Computed values

formula  symmetry  case  functional  remark  result
Sr4Cu2O7  P21/c  N on O's site, site 2a at 0 0 0, in equilibrium with the phases into which the crystal would decompose  r²SCAN with HSE06 band edges  -  formation energy (EF = Eg/2) 4.28 eV
rhombohedral ordered Mg0.5Cd0.5Te0.5Se0.5  R3m  vacancy on the magnesium sublattice (V_Mg), defect formation energy minimized over growth conditions  r²SCAN+rVV10 with HSE06 band edges  further charges may be stable  formation energy (EF = Eg/2) 0.80 eV
Zr3Cu4Si4  Immm  (100) surface, ending in Zr3Cu4Si4 over Zr3Cu4Si4  r2SCAN meta-GGA  -  workfunction 4.6 eV
BaCu2Se2  Pnma  interstitial H  r²SCAN with HSE06 band edges  -  unpaired electron count at charge +1 0.00; unpaired electron count at charge 0 1; unpaired electron count at charge -1 0.00
orthorhombic platinum(IV) fluoride (PtF4)  Fdd2  (010) surface plane, half a layer of F termination above half a layer of F and Pt, from the bulk band edges  HSE06 hybrid DFT  -  electron affinity (EA) 9.0 eV
tetragonal ordered ZnTe0.5Se0.5  I-42d  fluorine substitutional on selenium (F_Se)  r²SCAN+rVV10 with HSE06 band edges  -  ZPL energy for electron capture by the 0 charge state 1.28 eV; reorganization energy for electron capture by the q = 0 defect 0.96 eV; average phonon energy ⟨ħω⟩ for electron trapping at a defect of charge 0 15 meV; lower bound to the Huang-Rhys S factor for electron capture at a centre in charge state 0 65.8; classical barrier for electron capture by multiphonon emission at a center of charge 0 0.03 eV
CaF2  Fm-3m  Y on Ca's site next to a vacancy of F  PBE0  at or just beyond a band edge in HSE06  (1−/2−) defect level above the top of the valence band 9.98 eV; (1−/2−) defect level below the bottom of the conduction band 0.24 eV
orthorhombic ScFeSi(101) surface  Pnma  ScSi termination above Sc  r2SCAN meta-GGA  -  tensile surface stress τ averaged over in-plane directions 0.3 N/m